With HSE, we obtain for potassium lanthanum titanium oxide (KLaTi2O6) in Amm2 a calculated minimum vertical band gap of 3.583 eV.